{"formula": "m-hafnia", "case": "nearest-neighbor Si_Hf–F_i pair, net charge -1 e", "xc": "r2SCAN meta-GGA", "remark": "such values missed their lab check, which had only other elements", "initial-state Hf 4f ΔBE referenced to the defect-free host (1 atom, distance to defect center 3.4 Å, algebraic minimum over 2 nonequivalent sites at that distance) [eV]": -0.29, "Hf 4f BE shift vs. defect-free bulk in the initial-state approximation (single atom 3.4 Å from the defect centre, higher-valued of 2 environments at this distance) [eV]": 0.12, "initial-state Hf 4f core-level binding-energy shift relative to the perfect crystal, averaged over 2 atoms 3.5 Å from the defect center [eV]": -0.34, "initial-state ΔBE(Hf 4f) vs. defect-free crystal (single atom at r = 3.7 Å from defect center) [eV]": -0.34}
{"formula": "HfZrO4", "sg": "Pc", "case": "vacancy of O next to interstitial H, polar orthorhombic phase, Hf and Zr in alternate (001) planes, charge -3, on the O site with 2 Zr at 2.04 to 2.16 Å and 1 Hf at 2.13 Å", "xc": "r2SCAN meta-GGA", "remark": "such values missed their lab check, which had only other elements; the frozen core may make Hf's shifts 10 to 20% too large", "initial-state ΔBE(Hf 4f) vs. defect-free crystal (single atom at r = 2.1 Å from defect center) [eV]": -0.28, "initial-state ΔBE(Hf 4f) vs. defect-free crystal (single atom at r = 3.1 Å from defect center) [eV]": -0.44, "initial-state ΔBE(Hf 4f) vs. defect-free crystal (single atom at r = 3.7 Å from defect center) [eV]": -0.97}